Simulation summary

MoK2O2S2 (space group C2/c) by r2SCAN+rVV10 -> average phonon frequency of the K atoms 119 cm⁻¹, average phonon frequency of the Mo atoms 258 cm⁻¹, average phonon frequency of the O atoms 418 cm⁻¹, average phonon frequency of the S atoms 221 cm⁻¹
NaH2AsO4·H2O (space group P21/m) by r2SCAN+rVV10 -> RMS atomic displacement (As, a axis, 298 K) 0.114 angstrom, root mean square displacement (RMSD) of As along the crystallographic b axis at 298 K 0.103 angstrom, rms vibrational amplitude of arsenic in the c direction at 298 K 0.100 angstrom, RMS atomic displacement (O, a axis, 298 K) 0.142 angstrom, root mean square displacement (RMSD) of O along the crystallographic b axis at 298 K 0.134 angstrom, rms vibrational amplitude of oxygen in the c direction at 298 K 0.128 angstrom
SnRhCuS4 (space group Imma), n-type conduction by r2SCAN+SOC (remark: The undoped crystal's own electrons and holes change the coefficient by 10 μV/K or more up to 10¹⁹ per cm³ at 900 K, and the second set's often at heavier doping and lower temperature too. Those values hang on the gap, and on giving electrons and holes the same relaxation time. r2SCAN usually makes a gap too narrow. HSE06 gives these bands a gap of 1.55 eV) -> Seebeck coefficient (1e+18 cm⁻³ doping, 900 K) -445 μV/K, Seebeck coefficient (1e+19 cm⁻³ doping, 900 K) -491 μV/K, Seebeck coefficient (1e+20 cm⁻³ doping, 900 K) -309 μV/K, Seebeck coefficient (1e+21 cm⁻³ doping, 900 K) -137 μV/K
CaMgGe2O6 (space group C2/c), at 600 K by DFT (r2SCAN) -> Λ_median of heat-carrying phonons 4.1 nm, median velocity of the phonons responsible for heat conduction 3.0 km/s, thermal-conductivity-weighted median phonon lifetime 1.5 ps